[Quantum ESPRESSO (PBE)] 20 um 3C-C with 4E15/cm3 doping (remark: an upper limit): log10 of the tunnelling current at breakdown = -20 A/cm²